{"formula": "(112̄0)-oriented TaC surface", "sg": "P6₃/mmc", "case": "7.4 Å thick film", "xc": "PET-MAD-S 1.6 (machine-learned potential)", "surface energy [J/m2]": 2.69, "lab value": "TaC (phase not stated): mean surface energy 1.29 J/m² (1373 K)"}